DFT results

| Formula | Space group | Functional | Heat of formation [eV/atom] |
|---|---|---|---|
| NaRuBr6 | P42/m | r²SCAN+rVV10 | -0.64 |
| TiAuZn intermetallic | P6_3/mmc | r²SCAN | -0.40 |
| barium strontium palladium silicide BaSrPdSi | R3m | r²SCAN+rVV10 | -0.58 |
| ScW5Mo6 intermetallic | Immm | r²SCAN | 0.01 |
| MnNi6Zn5 | Cmmm | r²SCAN | -0.25 |
| sodium magnesium ruthenium hydride NaMg2RuH7 | P6_3/mmc | r²SCAN | -0.39 |
| Ca2IrPdP2 | Pmc21 | r²SCAN | -1.07 |
| Sc3Ga5 intermetallic | Pnma | r²SCAN | -0.66 |